First-principles data

| Formula | Symmetry | System | Method | Remark | Result |
|---|---|---|---|---|---|
| AgInSnSe4 | I-4 | bands: hse06, direction: fastest, kelvin: 300, field: 100, length: 50, deformation: 0.65 | ensemble Monte Carlo (on r2SCAN's valleys corrected by HSE06, with an input set by hand) | with an input chosen by hand | maximum drift velocity of electrons 1.28 10⁷ cm/s; field at which electrons reach 90% of their maximum velocity 18 kV/cm; field at the electrons' peak velocity 23 kV/cm; fall of the electrons' velocity between the field of its maximum and twice that field 30 %; drift velocity of electrons at 100 kV/cm 0.61 10⁷ cm/s; mean energy of electrons at 100 kV/cm 0.586 eV |
| YBi2O4Cl | P4/mmm | bands: hse06, direction: fastest, kelvin: 300, field: 300, length: 50 | ensemble Monte Carlo (on r2SCAN's valleys corrected by HSE06) | - | maximum drift velocity of electrons 2.14 10⁷ cm/s; field at which electrons reach 90% of their maximum velocity 230 kV/cm; drift velocity of electrons at 300 kV/cm 2.14 10⁷ cm/s; mean energy of electrons at 300 kV/cm 0.492 eV; mean velocity of electrons over their first 50 nm at 300 kV/cm 2.16 10⁷ cm/s; electron mobility along the field by Monte Carlo 170 cm²/(V s) |
| GaSe | Pnnm | bands: hse06, direction: fastest, kelvin: 300, field: 100, length: 50 | ensemble Monte Carlo (on r2SCAN's valleys corrected by HSE06) | with couplings borrowed from higher states | maximum drift velocity of electrons 0.59 10⁷ cm/s; field at which electrons reach 90% of their maximum velocity 46 kV/cm; fall of the electrons' velocity between the field of its maximum and twice that field 10 %; drift velocity of electrons at 100 kV/cm 0.58 10⁷ cm/s; mean energy of electrons at 100 kV/cm 0.131 eV; mean velocity of electrons over their first 50 nm at 100 kV/cm 0.64 10⁷ cm/s |
| CuMgCdInTe4 | I-4 | bands: hse06, direction: fastest, kelvin: 300, field: 100, length: 50 | ensemble Monte Carlo (on r2SCAN's valleys corrected by HSE06) | - | maximum drift velocity of electrons 1.19 10⁷ cm/s; field at which electrons reach 90% of their maximum velocity 10 kV/cm; field at the electrons' peak velocity 14 kV/cm; fall of the electrons' velocity between the field of its maximum and twice that field 23 %; drift velocity of electrons at 100 kV/cm 0.55 10⁷ cm/s; mean energy of electrons at 100 kV/cm 0.500 eV |
| BeAl2Se4 | I-42m | bands: hse06, direction: fastest, kelvin: 300, field: 100, length: 50 | ensemble Monte Carlo (on r2SCAN's valleys corrected by HSE06) | - | maximum drift velocity of electrons 1.27 10⁷ cm/s; field at which electrons reach 90% of their maximum velocity 97 kV/cm; fall of the electrons' velocity between the field of its maximum and twice that field 13 %; drift velocity of electrons at 100 kV/cm 1.16 10⁷ cm/s; mean energy of electrons at 100 kV/cm 0.099 eV; mean velocity of electrons over their first 50 nm at 100 kV/cm 1.14 10⁷ cm/s |
| SiS2 | P-4m2 | bands: hse06, direction: fastest, kelvin: 300, field: 100, length: 50 | ensemble Monte Carlo (on r2SCAN's valleys corrected by HSE06) | - | maximum drift velocity of electrons 1.70 10⁷ cm/s; field at which electrons reach 90% of their maximum velocity 150 kV/cm; fall of the electrons' velocity between the field of its maximum and twice that field 13 %; drift velocity of electrons at 100 kV/cm 1.27 10⁷ cm/s; mean energy of electrons at 100 kV/cm 0.071 eV; mean velocity of electrons over their first 50 nm at 100 kV/cm 1.20 10⁷ cm/s |
| LiInP | P6_3/mmc | bands: r2scan, direction: fastest, kelvin: 300, field: 100, length: 50 | Monte Carlo on r2SCAN's valleys | with couplings borrowed from higher states | maximum drift velocity of electrons 0.93 10⁷ cm/s; field at which electrons reach 90% of their maximum velocity 32 kV/cm; fall of the electrons' velocity between the field of its maximum and twice that field 10 %; drift velocity of electrons at 100 kV/cm 0.86 10⁷ cm/s; mean energy of electrons at 100 kV/cm 0.132 eV; mean velocity of electrons over their first 50 nm at 100 kV/cm 0.95 10⁷ cm/s |
| AgInGa2As2S2 | Pmc2_1 | bands: hse06, direction: fastest, kelvin: 300, field: 100, length: 50 | ensemble Monte Carlo (on r2SCAN's valleys corrected by HSE06) | - | maximum drift velocity of electrons 2.18 10⁷ cm/s; field at which electrons reach 90% of their maximum velocity 9.8 kV/cm; field at the electrons' peak velocity 14 kV/cm; fall of the electrons' velocity between the field of its maximum and twice that field 33 %; drift velocity of electrons at 100 kV/cm 0.65 10⁷ cm/s; mean energy of electrons at 100 kV/cm 0.822 eV |
| LiIn4AlSe3S5 | R3m | bands: hse06, direction: fastest, kelvin: 300, field: 100, length: 50 | ensemble Monte Carlo (on r2SCAN's valleys corrected by HSE06) | - | maximum drift velocity of electrons 1.56 10⁷ cm/s; field at which electrons reach 90% of their maximum velocity 43 kV/cm; field at the electrons' peak velocity 58 kV/cm; fall of the electrons' velocity between the field of its maximum and twice that field 22 %; drift velocity of electrons at 100 kV/cm 1.28 10⁷ cm/s; mean energy of electrons at 100 kV/cm 0.476 eV |